Computed values

## CsK3Au2Sb2 (space group Pm), neutral Au vacancy, 32-atom cell
HSE06 results
calculated widest band gap in the vicinity of the Fermi level: 1.011 eV
calculated E_gap (HOMO-LUMO): 0.000 eV